Computed values

* chalcopyrite ZnSiP2 (space group I-42d, tetragonal), V_Zn: r²SCAN with HSE06 band edges (-/2-) defect level above the top of the valence band 0.77 eV, (-/2-) defect level below the bottom of the conduction band 1.21 eV
* (GdxLa1−x)2Sn2O7 (x = 0.125) (space group Fd-3m, cubic), random-alloy phase: DFT-r2SCAN volume per atom 14 Å³ per atom
* Ti2Sc2GeSi (space group P4mm, tetragonal), neutral V_Ge, Ge-rich: DFT-r2SCAN defect formation enthalpy ΔH_f 3.7 eV
* (1 0 0) RhNiP surface (space group P4/nmm, tetragonal), outermost layer RhNiP, subsurface RhNiP: DFT-r2SCAN E_vac − E_F 5.0 eV
* (1 1 1) Ta4GaSe8 surface (space group F-43m, cubic), outermost layer Ta, subsurface 3 Se and, on the other side, outermost layer Ga, subsurface Se: DFT-r2SCAN averaged surface energy E_surf 0.56 J/m2, mean surface stress (f_xx + f_yy)/2 (tension positive) -0.2 N/m
* (1 0 0) AgYBaO3 surface (space group P21/m, monoclinic), outermost layer Ba, subsurface O, from the bulk band edges: DFT-HSE06 EA -1.1 eV
* LiCa2Si3 (space group Pnnm), (010) surface, ending in Li over Ca: DFT-r2SCAN change in distance of the outermost Li atoms from the slab midplane on relaxation -0.10 Å
* BaSi7N10 (space group Pc, monoclinic), Al_Si, site 2a at 0.11 0.38 0.36: r²SCAN with HSE06 band edges (remark: further charges may be stable) number of singly occupied orbitals in the 0 charge state 1, number of singly occupied orbitals in the -1 charge state 0.00
* monoclinic HfO2 (space group P21/c), C on O's site next to Ta on Hf's site: DFT-HSE06 metastable (2+/+) defect level above the top of the valence band 2.69 eV, metastable (2+/+) defect level below the bottom of the conduction band 3.00 eV, metastable (+/0) defect level above the top of the valence band 2.64 eV, metastable (+/0) defect level below the bottom of the conduction band 3.05 eV, metastable (0/-) defect level above the top of the valence band 2.62 eV, metastable (0/-) defect level below the bottom of the conduction band 3.07 eV
* FeInO2Cl2 (space group Pmm2): r²SCAN+U+rVV10 nearest-neighbour bond length d(Fe–O) 2.02 Å, nearest-neighbour bond length d(In–O) 2.08 Å, nearest-neighbour bond length d(Fe–Cl) 2.40 Å, nearest-neighbour bond length d(In–Cl) 2.50 Å
* (0 1 1) InSe3 surface (space group P1, triclinic), outermost layer 0.5 Se (out of 2 Se), subsurface Se and, on the other side, outermost layer 1.5 Se (out of 2 Se), subsurface Se: r²SCAN+rVV10 averaged surface energy E_surf 0.18 J/m2, mean surface stress (f_xx + f_yy)/2 (tension positive) 0.1 N/m
* (0 0 1) RuLaBN surface (space group P4/nmm, tetragonal), outermost layer N, subsurface La: DFT-r2SCAN azimuthally averaged tensile surface stress 3.0 N/m
* (1 0 1) Sc2BC2 surface (space group I4/mmm, tetragonal), outermost layer Sc, subsurface C: DFT-r2SCAN E_vac − E_F 2.7 eV
* (0001) NiGdP surface (space group P63/mmc, hexagonal), outermost layer half a layer of Gd, subsurface NiP, pattern: 1 of 2 that end so: DFT-r2SCAN surface energy γ 1.8 J/m2
* corundum-type Ta2Mg4O9 (space group P-3c1, trigonal), F_O, site 6f at 0.29 0 0.25: r²SCAN with HSE06 band edges number of singly occupied orbitals in the +1 charge state 0.00, number of singly occupied orbitals in the 0 charge state 1, number of singly occupied orbitals in the -1 charge state 0.00
* SbAsSe3 (space group Pnma, orthorhombic), As_i: DFT-HSE06 (3+/+) defect level above the top of the valence band 0.80 eV, (3+/+) defect level below the bottom of the conduction band 0.13 eV